{"compound": "CuSr₄O₅", "space_group": "C2/m", "method": "r2SCAN meta-GGA", "V/N [A^3/atom]": 17.5}